DFT results

DFT (r2SCAN) run on silicon carbide (SiC) in P6_3mc (remark: signs depend on the cell's orientation) finished: ionic contribution to the Pockels coefficient r13 = -0.26 pm/V, ionic contribution to the Pockels coefficient r33 = 0.68 pm/V